Calculated properties

* amorphous HfO₂ surface with F at an areal density of 6.7 atoms/nm², surface Hf atom (bonded to 4 O and F, and to 2 F of the adsorbate; 3.3 Å below the adsorbate-free surface's top heavy atom) beside reacted NF3 (split into NO (with O from the slab, with no bond to the surface) and 3 × F (on Hf)), coverage 0.84 × 10¹⁴ cm⁻²: HSE06 ΔSCF on r²SCAN+rVV10 geometries (remark: its lab check passed, but had no case like this; one small patch, and a learned potential made the glass; the surface is metastable, as it has a lower form; its calibration, in a metal, may not carry over; other products may be lower; less sure for a transition metal in a compound) E_B(Hf 4f7/2) (adsorbate-free surface E_vac = 0, calibrated to one experimental line) 22.27 eV
* amorphous SiO₂ terminated with 2.1 OSiMe3 and 2.1 OH per nm², Hf atom (in C4H13HfO4; bonded to 4 O, and to 2 O of the surface) of reacted Hf(OMe)4 (turned into C4H13HfO4 (with H from the slab, on O)), coverage 0.69 × 10¹⁴ cm⁻²: HSE06 ΔSCF on r²SCAN+rVV10 geometries (remark: its lab check passed, but had no case like this; one small patch, and a learned potential made the glass; the surface is metastable, as it has a lower form; its calibration, in a metal, may not carry over; other products may be lower; less sure for a transition metal in a compound) E_B(Hf 4f7/2) (adsorbate-free surface E_vac = 0, calibrated to one experimental line) 20.80 eV
* hydroxylated α-Al2O3(0001), with 5.1 terminal OH and 5.1 bridging OH per nm², Hf atom (bonded to 4 Cl, and to 2 O of the surface) of intact adsorbed HfCl4, coverage 0.73 per nm²: HSE06 ΔSCF on r²SCAN+rVV10 geometries (remark: its lab check passed, but had no case like this; its calibration, in a metal, may not carry over; a bond of the surface opens; less sure for a transition metal in a compound) E_B(Hf 4f7/2) (adsorbate-free surface E_vac = 0, calibrated to one experimental line) 23.67 eV
* amorphous Si₂N₂O terminated with 1.7 NH₂, 3.4 OH and 3.4 NH per nm², Hf atom (bonded to 4 Br, and to 2 N of the surface) of intact adsorbed HfBr4, coverage 0.85 × 10¹⁴ cm⁻²: r²SCAN ΔSCF on r²SCAN+rVV10 geometries (remark: its lab check passed, but had no case like this; one small patch, and a learned potential made the glass; the surface is metastable, as it has a lower form; its calibration, in a metal, may not carry over; less sure for a transition metal in a compound) E_B(Hf 4f7/2) (adsorbate-free surface E_vac = 0, calibrated to one experimental line) 22.12 eV
* (0001) face of beta-Si₃N₄ with surface densities of 6.0 nm⁻² F and 6.0 nm⁻² NH, Hf atom (bonded to 4 O, and to F of the surface) of intact adsorbed Hf(OMe)4, coverage 0.67 × 10¹⁴ cm⁻²: PBEsol ΔSCF on r²SCAN+rVV10 geometries (remark: its lab check passed, but had no case like this; its calibration, in a metal, may not carry over; at best metastable, as a reacted form is lower; less sure for a transition metal in a compound) E_B(Hf 4f7/2) (adsorbate-free surface E_vac = 0, calibrated to one experimental line) 21.05 eV
* pristine Pt(111), Hf atom (bonded to 4 N, and to 2 Pt of the surface) of intact adsorbed Hf(NMe2)4, coverage 0.94 × 10¹⁴ cm⁻²: PBEsol ΔSCF on r²SCAN+rVV10 geometries (remark: its lab check passed, but had no case like this; its calibration, in a metal, may not carry over; less sure for a transition metal in a compound) Hf 4f7/2 binding energy (referenced to the Fermi level, calibrated to one measured line) 14.92 eV
* non-passivated (11-20) surface of 4H-SiC, Hf atom (bonded to 4 N, and to C of the surface) of intact adsorbed Hf(NMe2)4, coverage 0.93 × 10¹⁴ cm⁻²: HSE06 ΔSCF on r²SCAN+rVV10 geometries (remark: its lab check passed, but had no case like this; partly dissociated, with a bond stretched by over 18%; its calibration, in a metal, may not carry over; less sure, as electrons probably drifted into a level that the hole pulls down; less sure for a transition metal in a compound) E_B(Hf 4f7/2) (adsorbate-free surface E_vac = 0, calibrated to one experimental line) 22.37 eV
* amorphous InGaZnO4 with 6.9 OH per nm², Hf atom (bonded to 4 N, and to O of the surface) of intact adsorbed Hf(NEtMe)4, coverage 0.43 per nm²: HSE06 ΔSCF on r²SCAN+rVV10 geometries (remark: its lab check passed, but had no case like this; one small patch, and a learned potential made the glass; the surface is metastable, as it has a lower form; its calibration, in a metal, may not carry over; at best metastable, as a reacted form is lower; less sure for a transition metal in a compound) E_B(Hf 4f7/2) (adsorbate-free surface E_vac = 0, calibrated to one experimental line) 20.23 eV